formula, symmetry, theory, remark, result
V2Mn, P-3m1, RPA@PBEsol, doubtful: it includes the strain energy of another functional's geometry, formation energy -0.2 eV per atom
Hf4GaS8, F-43m, LAK, -, density of states within about 0.4 eV of the Fermi level 0.393 states/eV per atom